{"formula": "rhombohedral ZrSSe", "sg": "R-3m", "case": "on the lattice of PtSSe", "xc": "HSE06+D3(BJ)", "mean density of states in a window of roughly ±0.2 eV centred on EF [states/eV per atom]": 0.091}
{"formula": "monoclinic Ca4PBr5", "sg": "C2/m", "xc": "DFT (PBEsol)", "static dielectric constant": 7.9}
{"formula": "Al4P3As", "sg": "P-4m2", "xc": "DFT (PBEsol)", "remark": "without LO-TO splitting", "ω_max(Γ) [cm⁻¹]": 457}
{"formula": "monoclinic Li2YSbTe4", "sg": "P2/m", "xc": "r2SCAN meta-GGA", "mean high-frequency relative permittivity": 11.04, "mean long-wavelength refractive index": 3.323}
{"formula": "NiSiGe", "sg": "Pmn21", "xc": "OFR2", "formation energy from the elements [eV/atom]": -0.16}
{"formula": "ZrNiGe", "sg": "P63mc", "xc": "DFT (PBEsol)", "bulk modulus [GPa]": 157}
{"formula": "tetragonal MgLiCuSnS4", "sg": "I-4", "xc": "r2SCAN meta-GGA", "V/N [Å³ per atom]": 21.3}
{"formula": "tetragonal ZrRuAg2", "sg": "P4/mmm", "xc": "HSE06 hybrid DFT", "mean density of states in a window of roughly ±0.2 eV centred on EF [states/eV per atom]": 0.096}